Calculated properties

- GaN (wurtzite), Mg content 8.33% and Ge content 8.33% of cation sites, zero stress, one Ga₄₀Mg₄Ge₄N₄₈ SQS supercell, coherent switching path through the planar layered-hexagonal structure: PBEsol (remark: the same calculation in r2SCAN+rVV10 missed its lab check; real films switch at far lower fields) intrinsic Ec from the steepest slope of the path (forward) 39.1 MV/cm, ideal coercive field from the steepest point of the switching energy profile, backward 38.9 MV/cm
- polar o-Hf₀.₅Zr₀.₅O₂ with 12.5% of the cations replaced by Ti, (111) film, -2% biaxial strain, Hf₁₄Zr₁₄Ti₄O₆₄ SQS cell, homogeneous polarization switching via the tetragonal phase: r²SCAN (remark: the same calculation in r2SCAN+rVV10 missed its lab check; the tetragonal structure is distorted; real films switch at far lower fields) intrinsic Ec from the steepest slope of the path (forward) 8.2 MV/cm, ideal coercive field from the steepest point of the switching energy profile, backward 9.8 MV/cm
- wurtzite GaN with Mg on 8.33% of the cation sites and Ti on 8.33% of the cation sites, (0001) film at +2% biaxial strain, one quasi-random Ga40Mg4Ti4N48 cell, uniform polarization reversal through the layered hexagonal structure: LDA (remark: the same calculation in r2SCAN+rVV10 missed its lab check; real films switch at far lower fields) intrinsic Ec from the steepest slope of the path (forward) 28.2 MV/cm, ideal coercive field from the steepest point of the switching energy profile, backward 27.2 MV/cm
- AlN (wurtzite), Li content 2.08% and Hf content 4.17% of cation sites, zero stress, one Al₄₅Hf₂LiN₄₈ SQS supercell, coherent switching path through the planar layered-hexagonal structure: LDA (remark: the same calculation in r2SCAN+rVV10 missed its lab check; real films switch at far lower fields) intrinsic Ec from the steepest slope of the path (forward) 22.0 MV/cm, ideal coercive field from the steepest point of the switching energy profile, backward 21.9 MV/cm
- wurtzite ZnO with Al on 4.17% of the cation sites and compensating vacancies on 2.08% of the cation sites, stress-free, one quasi-random Zn45Al2O48 cell, uniform polarization reversal through the layered hexagonal structure: LDA (remark: the same calculation in r2SCAN+rVV10 missed its lab check; real films switch at far lower fields) intrinsic Ec from the steepest slope of the path (forward) 17.3 MV/cm, ideal coercive field from the steepest point of the switching energy profile, backward 19.0 MV/cm
- polar orthorhombic (Pca21) Hf0.5Zr0.5O2 with La on 3.12% of the cation sites and P on 3.12% of the cation sites, stress-free, one quasi-random Hf15Zr15LaPO64 cell, uniform polarization reversal with the polar and spacer layers swapping roles: LDA (remark: the same calculation in r2SCAN+rVV10 missed its lab check; real films switch at far lower fields) intrinsic Ec from the steepest slope of the path (forward) 11.5 MV/cm, ideal coercive field from the steepest point of the switching energy profile, backward 6.5 MV/cm
- wurtzite ZnO with Na on 8.33% of the cation sites and In on 8.33% of the cation sites, stress-free, one quasi-random Zn40Na4In4O48 cell, uniform polarization reversal through the layered hexagonal structure: r²SCAN+rVV10 (remark: this method missed its lab check; real films switch at far lower fields) intrinsic Ec from the steepest slope of the path (forward) 11.2 MV/cm, ideal coercive field from the steepest point of the switching energy profile, backward 9.2 MV/cm
- yttrium-doped HfO₂ in the polar Pca2_1 phase, Y on 6.25% of cation sites with compensating V_O on 1.56% of O sites, (111) film, +2% biaxial strain, Hf₃₀Y₂O₆₃ SQS cell, homogeneous polarization switching via the tetragonal phase: r²SCAN (remark: the same calculation in r2SCAN+rVV10 missed its lab check; the tetragonal structure is distorted; real films switch at far lower fields) intrinsic Ec from the steepest slope of the path (forward) 13.7 MV/cm, ideal coercive field from the steepest point of the switching energy profile, backward 9.9 MV/cm
- yttrium-doped HfO₂ in the polar Pca2_1 phase, Y on 12.5% of cation sites with compensating V_O on 3.12% of O sites, (111) film, 0% biaxial strain, Hf₂₈Y₄O₆₂ SQS cell, homogeneous polarization switching with polar and spacer layers interchanged: r²SCAN+rVV10 (remark: this method missed its lab check; real films switch at far lower fields) intrinsic Ec from the steepest slope of the path (forward) 9.1 MV/cm, ideal coercive field from the steepest point of the switching energy profile, backward 3.3 MV/cm
- HfO₂:(Sc,V) in the polar Pca2₁ phase, on 6.25% and 6.25% of cation sites respectively, stress-free, single Hf₂₈Sc₂V₂O₆₄ special quasirandom structure, collective polarization reversal through the Pbcm intermediate with oxygen crossing the cation planes: r²SCAN (remark: the same calculation in r2SCAN+rVV10 missed its lab check; real films switch at far lower fields) intrinsic Ec from the steepest slope of the path (forward) 14.7 MV/cm, ideal coercive field from the steepest point of the switching energy profile, backward 14.0 MV/cm
- wurtzite Al₀.₆₇Sc₀.₃₃N with C and O substituting for 4.17% and 4.17% of the anions, respectively, zero stress, one Al₃₂Sc₁₆C₂N₄₄O₂ SQS supercell, coherent switching path through the planar layered-hexagonal structure: r²SCAN+rVV10 (remark: this method missed its lab check; real films switch at far lower fields) intrinsic Ec from the steepest slope of the path (forward) 12.8 MV/cm, ideal coercive field from the steepest point of the switching energy profile, backward 9.2 MV/cm
- polar orthorhombic (Pca21) HfO2 with Lu on 6.25% of the cation sites and compensating vacancies on 1.56% of the O sites, (111) film at 0% biaxial strain, one quasi-random Hf30Lu2O63 cell, uniform polarization reversal with the polar and spacer layers swapping roles: r²SCAN+rVV10 (remark: this method missed its lab check; real films switch at far lower fields) intrinsic Ec from the steepest slope of the path (forward) 15.2 MV/cm, ideal coercive field from the steepest point of the switching energy profile, backward 13.4 MV/cm
- polar orthorhombic (Pca21) ZrO₂ with La on 3.12% of the cation sites and H on 1.56% of the anion sites, σ = 0, one Zr₃₁LaO₆₃H SQS supercell, coherent polarization reversal with polar/spacer layer exchange: r²SCAN+rVV10 (remark: this method missed its lab check; real films switch at far lower fields) intrinsic Ec from the steepest slope of the path (forward) 9.9 MV/cm, ideal coercive field from the steepest point of the switching energy profile, backward 9.1 MV/cm
- ZrO₂:(Mg,Mo) in the polar Pca2₁ phase, on 6.25% and 6.25% of cation sites respectively, stress-free, single Zr₂₈Mg₂Mo₂O₆₄ special quasirandom structure, collective polarization reversal through the Pbcm intermediate with oxygen crossing the cation planes: r²SCAN+rVV10 (remark: this method missed its lab check; real films switch at far lower fields) intrinsic Ec from the steepest slope of the path (forward) 12.9 MV/cm, ideal coercive field from the steepest point of the switching energy profile, backward 11.9 MV/cm
- HfO₂:(Ca,Ta) in the polar Pca2₁ phase, on 3.12% and 6.25% of cation sites respectively, stress-free, single Hf₂₉Ta₂CaO₆₄ special quasirandom structure, collective polarization reversal through the Pbcm intermediate with oxygen crossing the cation planes: r²SCAN+rVV10 (remark: this method missed its lab check; real films switch at far lower fields) intrinsic Ec from the steepest slope of the path (forward) 18.0 MV/cm, ideal coercive field from the steepest point of the switching energy profile, backward 18.3 MV/cm
- AlN (wurtzite), Zn content 8.33% and Ti content 8.33% of cation sites, (0001) layer under equibiaxial strain of -2%, one Al₄₀Zn₄Ti₄N₄₈ special quasi-random cell, domain-wall-free polarity inversion through the h-BN-like layered structure: r²SCAN+rVV10 (remark: this method missed its lab check; real films switch at far lower fields) intrinsic Ec from the steepest slope of the path (forward) 40.6 MV/cm, ideal coercive field from the steepest point of the switching energy profile, backward 40.4 MV/cm
- polar orthorhombic (Pca21) HfO2 with Si on 3.12% of the cation sites and Sn on 3.12% of the cation sites, stress-free, one quasi-random Hf30SiSnO64 cell, uniform polarization reversal with the polar and spacer layers swapping roles: LDA (remark: the same calculation in r2SCAN+rVV10 missed its lab check; another path to the same state is lower; real films switch at far lower fields) intrinsic Ec from the steepest slope of the path (forward) 16.8 MV/cm, ideal coercive field from the steepest point of the switching energy profile, backward 15.6 MV/cm
- polar orthorhombic (Pca21) HfO2 with Sc on 6.25% of the cation sites and H on 3.12% of the anion sites, stress-free, one quasi-random Hf30Sc2O62H2 cell, uniform polarization reversal through the tetragonal structure: r²SCAN+rVV10 (remark: this method missed its lab check; real films switch at far lower fields) intrinsic Ec from the steepest slope of the path (forward) 18.4 MV/cm, ideal coercive field from the steepest point of the switching energy profile, backward 17.3 MV/cm
- polar orthorhombic (Pca21) Hf₀.₅Zr₀.₅O₂ with Ta on 12.5% of the cation sites and N on 6.25% of the anion sites, stress-free, single Hf₁₄Zr₁₄Ta₄O₆₀N₄ special quasirandom structure, collective polarization reversal through the Pbcm intermediate with oxygen crossing the cation planes: r²SCAN (remark: the same calculation in r2SCAN+rVV10 missed its lab check; real films switch at far lower fields) intrinsic Ec from the steepest slope of the path (forward) 15.9 MV/cm, ideal coercive field from the steepest point of the switching energy profile, backward 16.0 MV/cm
- HfO₂:(Y,V) in the polar Pca2₁ phase, on 9.38% and 9.38% of cation sites respectively, fully relaxed, one Hf₂₆Y₃V₃O₆₄ SQS, uniform switching through the tetragonal P4_2/nmc structure: r²SCAN+rVV10 (remark: this method missed its lab check; real films switch at far lower fields) intrinsic Ec from the steepest slope of the path (forward) 25.4 MV/cm, ideal coercive field from the steepest point of the switching energy profile, backward 15.4 MV/cm
- wurtzite-structure AlN with 6.25% cation-site occupancy by zirconium and 2.08% charge-compensating metal-site vacancies, (0001) layer under equibiaxial strain of +2%, one Al₄₄Zr₃N₄₈ special quasi-random cell, domain-wall-free polarity inversion through the h-BN-like layered structure: LDA (remark: the same calculation in r2SCAN+rVV10 missed its lab check; real films switch at far lower fields) intrinsic Ec from the steepest slope of the path (forward) 19.1 MV/cm, ideal coercive field from the steepest point of the switching energy profile, backward 19.1 MV/cm
- europium-doped Hf₀.₅Zr₀.₅O₂ in the polar Pca2_1 phase, Eu on 12.5% of cation sites with compensating V_O on 3.12% of O sites, stress-free, single Hf₁₄Zr₁₄Eu₄O₆₂ special quasirandom structure, collective polarization reversal through the Pbcm intermediate with oxygen crossing the cation planes: LDA (remark: the same calculation in r2SCAN+rVV10 missed its lab check; real films switch at far lower fields) intrinsic Ec from the steepest slope of the path (forward) 20.9 MV/cm, ideal coercive field from the steepest point of the switching energy profile, backward 29.2 MV/cm
- gadolinium-doped HfO₂ in the polar Pca2_1 phase, Gd on 6.25% of cation sites with compensating V_O on 1.56% of O sites, (001) film, -2% biaxial strain, Hf₃₀Gd₂O₆₃ SQS cell, homogeneous polarization switching with polar and spacer layers interchanged: PBEsol (remark: the same calculation in r2SCAN+rVV10 missed its lab check; real films switch at far lower fields) intrinsic Ec from the steepest slope of the path (forward) 14.0 MV/cm, ideal coercive field from the steepest point of the switching energy profile, backward 9.2 MV/cm
- polar orthorhombic (Pca21) HfO2 with Ca on 6.25% of the cation sites and compensating vacancies on 3.12% of the O sites, (001) film at +2% biaxial strain, one quasi-random Hf30Ca2O62 cell, uniform polarization reversal through the tetragonal structure: r²SCAN+rVV10 (remark: this method missed its lab check; real films switch at far lower fields) intrinsic Ec from the steepest slope of the path (forward) 10.9 MV/cm, ideal coercive field from the steepest point of the switching energy profile, backward 48.8 MV/cm